First-principles data

[r2SCAN+rVV10] GeSc2STe3 [R3m], -1% biaxial strain in the (0001) plane: volume = 25.8 Å3/atom
[PBEsol] RuK₂O₂F [P3̄m1]: volume = 13.8 Å3/atom
[PET-OMat-S (machine-learned potential)] CsCl-type cobalt monosilicide, (001) in-plane biaxial strain of -2.25%: volume = 10.8 Å3/atom
[r2SCAN-L] NbCaB₄ [P6/mmm]: volume = 10.4 Å3/atom
[LDA] Al₅NiLa₃ [P6̄2m]: volume = 21.5 Å3/atom
[PBEsol] ordered MgS₀.₇₅Te₀.₂₅ [Cm]: volume = 24.9 Å3/atom
[LDA] ZnMgSr₂N [P4/mmm]: volume = 22.4 Å3/atom
[BEEF-vdW] beta-KrF2 [P42/mnm], at 1 GPa: volume = 20.9 Å3/atom